Computed values

1. C [Fd-3m], recoiling C atom, bonded to 4 C, 184-atom cell at 0 K, kicked along [-0.04 -0.73 1], 35° from pointing at a bonded neighbour, on a line that passes 0.4 Å from the C atom 2.5 Å ahead, one trajectory after a recoil of 61.6 eV: r2SCAN molecular dynamics number of carbon vacancies remaining 1, number of surviving interstitials, off-site atoms and antisites 2, number of atoms that replaced another atom of the same element 2, distance between the initial and final positions of the primary knock-on atom (PKA) 2.9 Å
2. silicon carbide [P6₃mc], recoiling Si atom, 4H stacking, struck atom on one of the non-equivalent sites with 4 C first neighbours, 0 K cell of 192 atoms, knock-on direction [0 1 -1 0.21], tilted 68° from the vector to a bonded neighbour, Si atom 2.6 Å ahead along the recoil line and 1.7 Å off it, individual trajectory with 24.8 eV initial kinetic energy: r2SCAN molecular dynamics number of carbon vacancies remaining 0.00, number of silicon vacancies remaining 1, number of surviving interstitials, off-site atoms and antisites 1, number of atoms that replaced another atom of the same element 0.00, distance between the initial and final positions of the primary knock-on atom (PKA) 3.7 Å